{"formula": "TaRh", "sg": "Cmmm", "xc": "r²SCAN", "mass density [g/cm³]": 14.92, "average distance from each atom to its closest neighbor [Å]": 2.730, "lattice constant a [Å]": 6.543, "unit cell dimension b [Å]": 6.774, "c-axis length [Å]": 2.850, "average of the 11 shortest interatomic distances from the Ta site [Å]": 2.795}